Calculated properties

Crystal  Symmetry  System  Method  Formation energy from the elements [eV/atom]
tetragonal La6Cu5Sb9  I-4, #82  spin polarization neglected  r²SCAN  -0.83